compound & symmetry & system & functional & remark & result & measured \\
\hline
C49 titanium disilicide & - & [100]–[010] shear strain: +4.5% & r2SCAN meta-GGA & - & N(E) within ~0.2 eV of EF 0.236 states/eV per atom & - \\
Al5W3 & Pmmm & - & r2SCAN meta-GGA & - & theoretical density 9.479 g cm⁻³; average distance from each atom to its closest neighbor 2.666 Å; a-axis length 3.513 Å; b-axis length 4.218 Å; cell length c 8.116 Å; average distance from the W site to its 12 nearest neighbors 2.789 Å & - \\
AlB3N2P2 & P3m1 & - & GFN1-xTB (tight binding) & - & N(E) within ~0.2 eV of EF 0.110 states/eV per atom; C11 353.4 GPa; C12 105.0 GPa; C13 105.1 GPa; C33 298.5 GPa; C44 -45.20 GPa & - \\
BST50 & Amm2 & -1.5% axial strain in the [001] direction & rigid-ion Morse (force field) & doubtful & strain-induced change in total energy 2.261 meV/atom; uniaxial tensile stress (negative in compression) -3.878 GPa & - \\
In2AsAl2N5 & R3m & - & r2SCAN meta-GGA & - & N(E) within ~0.2 eV of EF 0.071 states/eV per atom & - \\
ReMoTe4 & P-6m2 & - & rVV10 & doubtful & N(E) within ~0.2 eV of EF 0.589 states/eV per atom; maximum site-projected spin moment 0.429 μB & - \\
LiNa3Cl3I & R3m & biaxially strained by +1% in the (0001) plane & DFT-LDA & - & calculated band-gap energy 2.80 eV & - \\
WHfO5 & C2 & - & GGA-PBEsol & - & ΔEf -2.76 eV per atom & - \\
HfSSe & P2/m & biaxially strained by -1.5% in the (100) plane & MACE-MPA-0+D3(BJ) (machine-learned potential) & - & strain-induced change in total energy 5.157 meV/atom; average in-plane stress (tensile positive) -2.514 GPa & - \\
TiZrBa2O6 & P4mm & biaxially strained by +1.5% in the (001) plane & GGA-PBEsol & - & calculated smallest valence-to-conduction band gap at the same k-point 2.375 eV & - \\
zinc(II) selenide & F-43m & constrained to the ZnS lattice & HSE06 hybrid DFT & - & calculated band-gap energy 3.24 eV & unstrained ZnSe (wurtzite, P63mc): band gap = 2.83 eV (300 K) \\
GaInO3 & R32 & biaxially strained by -0.5% in the (0001) plane & GGA-PBEsol & - & lattice strain perpendicular to the (0001) planes 0.476 % & - \\
SrIn2Ag & P4/mmm & -1.5% uniaxial strain along [100] & GGA-PBEsol & doubtful & strain-induced change in total energy 1.019 meV/atom & - \\
Fe3Ru3La2Si4 & P2/m & - & GGA-PBEsol & - & net spin moment 0.32 μB/atom & - \\
Al3GaInP5 & Imm2 & constrained to the InGaAl3As5 lattice & GGA-PBEsol & - & hole effective mass mh* harmonically averaged over directions 0.249 m0 & - \\
GST124 & - & two-dimensional (2D) nanosheet & GGA-PBEsol & doubtful & ionization energy 4.56 eV & - \\
BeCd3S2Se2 & P3m1 & - & RPBE & - & me* 0.14 m0 & - \\
4H-silicon carbide & P63mc & - & HSE06@PBE & - & calculated band-gap energy 3.19 eV & band gap = 3.26 eV (4H, indirect) \\
In6Sn & C2/m & - & MACE-MPA-0 (machine-learned potential) & doubtful: it relaxed to a cell whose proportions differ from the given one's by over 8% & arithmetic mean of the Voigt and Reuss shear moduli 3.65 GPa; Hill Young's modulus EH 10.53 GPa; Poisson's ratio (Voigt–Reuss–Hill average) 0.444; polycrystalline longitudinal elastic wave velocity vl 2.270 km/s; transverse elastic wave velocity in the polycrystal 0.721 km/s; ΘD (elastic) 81.18 K & - \\
AlScYN3 & Imm2 & - & GGA-PBE & - & calculated smallest valence-to-conduction band gap at the same k-point 1.078 eV & - \\
AlBP2 & P-3m1 & external pressure of 6 GPa & PBE+D3(BJ) & - & volume per atom 13.4 A^3/atom & - \\
HfZn2Al & P4/mmm & on the lattice of HfZn2Ga & PET-OMat-S (machine-learned potential) & - & compression modulus 104 GPa & - \\
AlGaIn2N4 & P3m1 & P3m1 ordered phase, 20% dissimilar pairs & GFN1-xTB (tight binding) & - & volume per atom 15.0 A^3/atom & - \\
HfTaC2 & P2/m & - & SevenNet-0 (machine-learned potential) & - & volume per atom 11.8 A^3/atom & - \\